monoclinic Lu2W3O12 (C2/c); r²SCAN; shear modulus G 41.5 GPa; Young's modulus E 107 GPa; Poisson ratio 0.29; ρ 8.23 g/cm3; bulk modulus (K) 85.8 GPa; universal elastic anisotropy index 0.53